{"compound": "gas-phase dissociation AlMe2(OtBu) → AlMe(OtBu) + CH3", "method": "CCSD(T)//ωB97X-D3(BJ)", "remark": "not checked against measurements", "bond dissociation energy at 0 K [eV]": 3.54}
{"compound": "unimolecular gas-phase decomposition of TaF4(NCO) to TaF4 + NCO", "method": "CCSD(T)//ωB97X-D3(BJ)", "remark": "not checked against measurements", "bond dissociation energy at 0 K [eV]": 4.59}
{"compound": "gas-phase dissociation AlMe2(hmds) → AlMe2 + hmds", "system": "hmds: bis(trimethylsilyl)amido", "method": "PBE0-D3(BJ)//ωB97X-D3(BJ)", "remark": "not checked against measurements", "bond dissociation energy at 0 K [eV]": 4.69}
{"compound": "gas-phase dissociation YCl2(OtBu) → YCl2 + OtBu", "method": "ωB97M-V//ωB97X-D3(BJ)", "remark": "not checked against measurements", "bond dissociation energy at 0 K [eV]": 5.19}
{"compound": "gas-phase dissociation NbF5(NHMe2) → NbF4(NHMe2) + F", "method": "r2SCAN-D4//ωB97X-D3(BJ)", "remark": "not checked against measurements", "bond dissociation energy at 0 K [eV]": 5.71}
{"compound": "gas-phase dissociation Y(SMe)3 → Y(SMe)2 + SMe", "method": "CCSD(T)//ωB97X-D3(BJ)", "remark": "not checked against measurements", "bond dissociation energy at 0 K [eV]": 3.88}
{"compound": "gas-phase dissociation Ti(C5Me5)H3 → TiH3 + C5Me5", "method": "PBE0-D3(BJ)//ωB97X-D3(BJ)", "remark": "not checked against measurements", "bond dissociation energy at 0 K [eV]": 3.83}
{"compound": "the gas-phase dissociation PH(NEtMe)2 → PH(NEtMe) + NEtMe", "method": "ωB97M-V//ωB97X-D3(BJ)", "remark": "not checked against measurements", "bond dissociation energy at 0 K [eV]": 2.86}
{"compound": "gas-phase dissociation HfCp(OMe) → Hf(OMe) + Cp", "method": "CCSD(T)//ωB97X-D3(BJ)", "remark": "not checked against measurements", "bond dissociation energy at 0 K [eV]": 4.28}
{"compound": "gas-phase dissociation MnCp(CO)(SMe2) → MnCp(CO) + Me2S", "method": "r2SCAN-D4//ωB97X-D3(BJ)", "remark": "not checked against measurements", "bond dissociation energy at 0 K [eV]": 1.06}
{"compound": "gas-phase dissociation BMe2(acac) → BMe(acac) + CH3", "system": "acac: acetylacetonato", "method": "r2SCAN-D4//ωB97X-D3(BJ)", "remark": "not checked against measurements", "bond dissociation energy at 0 K [eV]": 2.03}
{"compound": "unimolecular gas-phase decomposition of TiF4(CO) to TiF4 + CO", "method": "CCSD(T)//ωB97X-D3(BJ)", "remark": "not checked against measurements", "bond dissociation energy at 0 K [eV]": 0.15}
{"compound": "gas-phase reaction LaCl3(C4H8O) → LaCl2(C4H8O) + Cl", "system": "thf: tetrahydrofuran", "method": "r2SCAN-D4//ωB97X-D3(BJ)", "remark": "not checked against measurements", "bond dissociation energy at 0 K [eV]": 5.54}
{"compound": "gas-phase dissociation Mg(NEt2)(OH) → Mg(OH) + NEt2", "method": "CCSD(T)//ωB97X-D3(BJ)", "remark": "not checked against measurements", "bond dissociation energy at 0 K [eV]": 3.09}
{"compound": "gas-phase homolytic dissociation of WOCl4(py) into WOCl3(py) and an Cl atom", "system": "py: pyridine", "method": "ωB97M-V//ωB97X-D3(BJ)", "remark": "not checked against measurements", "bond dissociation energy at 0 K [eV]": 2.29}
{"compound": "gas-phase dissociation S(NEtMe)2 → S(NEtMe) + NEtMe", "method": "B2GP-PLYP-D3(BJ)//ωB97X-D3(BJ)", "remark": "not checked against measurements", "bond dissociation energy at 0 K [eV]": 1.95}
{"compound": "gas-phase dissociation CrCp(CO)2(NO) → Cr(CO)2(NO) + Cp", "method": "r2SCAN-D4//ωB97X-D3(BJ)", "remark": "not checked against measurements; the double hybrid and the other functionals disagree", "bond dissociation energy at 0 K [eV]": 4.81}
{"compound": "gas-phase dissociation Ir(acac) → Ir + acac", "system": "acac: acetylacetonato", "method": "CCSD(T)//ωB97X-D3(BJ)", "remark": "not checked against measurements; some of this molecule's thresholds have a large triples correction; includes a large, rough spin-orbit shift", "bond dissociation energy at 0 K [eV]": 3.30}
{"compound": "gas-phase dissociation P(NH2)(OtBu)2 → P(NH2)(OtBu) + OtBu", "method": "ωB97M-V//ωB97X-D3(BJ)", "remark": "not checked against measurements", "bond dissociation energy at 0 K [eV]": 3.92}
{"compound": "gas-phase dissociation AlMe2(NHtBu) → AlMe2 + NHtBu", "method": "CCSD(T)//ωB97X-D3(BJ)", "remark": "not checked against measurements", "bond dissociation energy at 0 K [eV]": 4.44}
{"compound": "gas-phase dissociation SnEtCl3 → SnEtCl2 + Cl", "method": "CCSD(T)//ωB97X-D3(BJ)", "remark": "not checked against measurements", "bond dissociation energy at 0 K [eV]": 3.77}
{"compound": "gas-phase dissociation CoCp(NCMe) → Co(NCMe) + Cp", "system": "NCMe: acetonitrile", "method": "PBE0-D3(BJ)//ωB97X-D3(BJ)", "remark": "not checked against measurements; a ground state's spin is unsure", "bond dissociation energy at 0 K [eV]": 3.78}
{"compound": "gas-phase dissociation Hf(NiPr2)(OMe)3 → Hf(NiPr2)(OMe)2 + OCH3", "method": "r2SCAN-D4//ωB97X-D3(BJ)", "remark": "not checked against measurements", "bond dissociation energy at 0 K [eV]": 4.90}
{"compound": "gas-phase dissociation SbMe2(OiPr) → SbMe(OiPr) + CH3", "method": "PBE0-D3(BJ)//ωB97X-D3(BJ)", "remark": "not checked against measurements", "bond dissociation energy at 0 K [eV]": 2.45}